DFT results

formula & space group & theory & calculated band gap at the surface [eV] \\
\hline
orthorhombic Rb2Pd(NO2)2Cl2 & Cmce & a search for surface states (r2SCAN) & 2.20 \\